DFT results

Within TASK, O interstitial in the interfacial region of Al2O3 on As-terminated (001) In0.5Ga0.5As (0.4 Å into the In0.5Ga0.5As from interface 1, the upper As-terminated (001) face of In0.5Ga0.5As against Al2O3, bonded to 3 Al at charge 0, bonded to 3 Al at charge -2) (remark: one site in one model; the defect moves or rebonds away from this site; its depth differs with its charge; the same calculation in HSE06 missed its lab check) is found to have a defect transition level (-1/-2) above EV of In0.5Ga0.5As of 0.46 eV. Within r2SCAN, V_Ga close to the coherent In0.5Ga0.5As/InP(001) heterointerface, In0.5Ga0.5As strained to InP (interface 1, 2.3 Å into In0.5Ga0.5As, 4×As coordination) (remark: one site in one model; a metastable level in HSE06; the defect moves or rebonds away from this site; not converged with the cell's size; the same calculation in HSE06 missed its lab check) is found to have a defect transition level (-1/-2) above EV of In0.5Ga0.5As of 0.09 eV. an As vacancy near the interface of pseudomorphic In0.5Al0.5As on In0.5Ga0.5As(001) (6.6 Å into the In0.5Ga0.5As from interface 1, at a site bonded to 2 Ga + 2 In) was studied in TASK (remark: one site in one model; one charge is only metastable; the same calculation in HSE06 missed its lab check), where its defect transition level (+3/+2) above EV of In0.5Ga0.5As equals -0.27 eV, its defect transition level (+3/+1) above EV of In0.5Ga0.5As equals -0.52 eV and its defect transition level (+2/+1) above EV of In0.5Ga0.5As equals -0.78 eV.